First-principles data

At the HSE06 hybrid DFT level, substitutional Si on the Ge site in a freestanding puckered GeS monolayer (remark: such sites, shapes and spins missed their lab check) shows a net spin magnetic moment (q = +2) of 0.0 Bohr magnetons, a shortest Si–S interatomic distance at charge +2 of 2.05 angstrom, a Si Bader charge, charge state +2 of 2.39 e, a net spin magnetic moment (q = +1) of 1 Bohr magnetons, a shortest Si–S interatomic distance at charge +1 of 2.15 angstrom and a Si Bader charge, charge state +1 of 1.96 e.
At the r2SCAN meta-GGA level, a Zn atom (bonded to 5 O and 1 H; to 6 O without the defect; 1.72 Å from the defect) at interstitial H (charge -1; as H on metal; nearest metals Zn at 1.7 Å, Zn at 1.7 Å, Zn at 2.6 Å, Zn at 2.7 Å and Zn at 2.9 Å) in In-Zn-O in the amorphous phase (In:Zn at. ratio 1:2) (remark: such values missed their lab check; a learned potential made the glass; usually not the lowest form at this charge; includes a lasting rearrangement of the glass) shows a ⁶⁷Zn quadrupole coupling C_Q (eQV_zz/h) of -22.4 MHz and an asymmetry ηQ of the quadrupole coupling tensor of 0.67.
According to LC-ωPBE-D3(BJ)/SMD//B3LYP-D4, the aqueous oxidation of the SiF-Si back bond at a corner site of an H-capped Si10 cluster modelling silicon (111), by HO2⁻ (3 extra explicit H2O, [etchant] = 1 M, multistep oxidation pathway) (remark: this method missed its lab check; the change with temperature is unreliable) has a per-bond log10 TST rate (rate in s⁻¹) for 1 M etchant at T = 80 °C of 1.4.
At the r2SCAN meta-GGA level, substitutional As on an Si site at the coincidence interface between tetragonal MoSi2(110) and TiN(001) (1 solute per 1.06 nm², 6:12 surface unit cell match, twist angle 1.7°, TiN strain 2.7% and -3.8%) (remark: not checked against measurements; an idealized interface, with no sites tried inside the TiN) shows an impurity segregation energy to the cleaved TiN face from substitutional solution in bulk MoSi2 (negative favours segregation) of 0.30 eV.